Calculated properties

Task: estimate the rev-vdW-DF2 result for CHCNH₂ adsorbed on the Ni/Si-terminated NiSi(111) surface.
Answer: shortest C-Si distance (adsorbate C, surface Si) 1.93 Å, C–H bond length in the adsorbate 1.10 Å, C–C bond length in the adsorbate 1.45 Å, C–N bond length in the adsorbate 1.33 Å and N–H bond length in the adsorbate 1.02 Å

Task: estimate the r²SCAN with HSE06 band edges + a polaron self-interaction correction result for Sr on Ga's site in ZnInGaO4 [R3m] (remark: this method missed its lab check on levels).
Answer: ZPL position for electron capture by a center of charge 0 2.00 eV, relaxation energy for electron capture in charge state 0 0.82 eV, avg. phonon energy (e⁻ capture at q = 0) 46 meV, lower limit on the Huang–Rhys factor for electron capture by a center of charge 0 18.0, classical CC-diagram barrier to nonradiative electron trapping by a defect of charge 0 0.42 eV and FWHM at room temperature of the luminescence from electron capture by a centre of charge 0 0.54 eV

Task: estimate the r²SCAN+rVV10 result for the etch step (*O)2SiF2 + HF(g) → (*O)SiF3 + *OH (HF breaking the Si-O back bond, with a neighbouring group of the surface as the proton's relay; once the site has reacted with 1 HF) on amorphous SiO2 with 4.1 OH per nm² (at a site where one Si atom starts bonded to F at 1.57, F at 1.57, O at 1.61, O at 1.61 Å, 1.45 nm² cell) (remark: one patch of a glass that a learned potential made; one site of one small amorphous model; the surface is metastable, as it has a lower form).
Answer: zero-point vibrational energy correction to the barrier from the adsorbed state 0.03 eV, difference in zero-point vibrational energy between the transition state and the separated reactants 0.10 eV, zero-point vibrational energy correction to the adsorption energy before reaction 0.07 eV and zero-point energy correction to the reaction energy, from separated reactants to product 0.10 eV

Q: What does HISS give for interstitial Si near the interface of SiO2 on Si3N4 (6.6 Å into the amorphous Si3N4 from interface 2, bonded to 4 N at charge +4, bonded to 1 H + 2 N + 1 Si at charge -2, Fermi level at the VBM of amorphous Si3N4, against Si) (remark: one site in one model; includes a wider rearrangement of the stack; not converged with the cell's size; not checked against measurements)?
A: The ΔH_f (q = -1) is 4.26 eV.